First-principles data

DFT (r2SCAN) run on ordered Ba₀.₈Sr₀.₂O₂ (I4/m, #87) finished: density = 5.49 g/cm³, formation energy with respect to competing phases = 9 meV/atom, cohesive energy E_c = 4.64 eV/atom
r2SCANh run on magnesium platinum hafnium nitride Mg₁₅PtHf₁₆N₃₂ (P4̄m2, #115) finished: density = 8.94 g/cm³, formation energy with respect to competing phases = 38 meV/atom
r2SCAN+U run on sodium copper oxide NaCuO₂ (Cmcm, #63) finished: density = 3.82 g/cm³, formation energy with respect to competing phases = 12 meV/atom
r2SCAN+U run on molybdenum oxide MoO₃ (Pc, #7) finished: density = 4.10 g/cm³; vs experiment: MoO3 (orthorhombic layer structure, Pbnm, Pnma): density 4.709 g/cm³ (298 K, from lattice parameters)
r2SCAN+rVV10 run on ordered Sn₀.₅Si₀.₅OF₂ (Cmme, #67) finished: density = 2.77 g/cm³, formation energy with respect to competing phases = 105 meV/atom, cohesive energy E_c = 4.90 eV/atom
DFT (r2SCAN) run on PbAs₂O₆ (P6₃/mcm, #193) finished: density = 6.58 g/cm³, formation energy with respect to competing phases = -67 meV/atom, cohesive energy E_c = 4.24 eV/atom; vs experiment: PbAs2O6 (P-31m): density 6.42 g/cm³ (288 K, specific gravity 15/15 C, crystalline salt)
r2SCAN+rVV10 run on mercury beryllium iodide HgBe₃I₆ (R3̄, #148) finished: density = 5.06 g/cm³, formation energy with respect to competing phases = 81 meV/atom, cohesive energy E_c = 2.62 eV/atom
r2SCAN+rVV10 run on MgGeTeO6 (P42nm) finished: density = 5.79 g/cm³, formation energy with respect to competing phases = 2 meV/atom, cohesive energy E_c = 4.69 eV/atom
DFT (r2SCAN) run on potassium iridium zinc arsenide KIr₄Zn₂As₂ (P4/mmm, #123) finished: density = 11.18 g/cm³, formation energy with respect to competing phases = 101 meV/atom, cohesive energy E_c = 4.53 eV/atom, Fermi-level density of states = 0.42 per eV per atom
hybrid DFT (HSE06) run on Y7Cu16O29(BO3) (P1) finished: density = 5.92 g/cm³, formation energy with respect to competing phases = 78 meV/atom
vdW-DF3-opt2 run on Ba₂ZrSe₂S₂ (I4/mmm, #139) finished: density = 4.86 g/cm³, formation energy with respect to competing phases = -21 meV/atom
DFT (r2SCAN) run on thallium indium sulfide TlInS₂ (R3̄m, #166) finished: density = 6.56 g/cm³, formation energy with respect to competing phases = -18 meV/atom, cohesive energy E_c = 3.30 eV/atom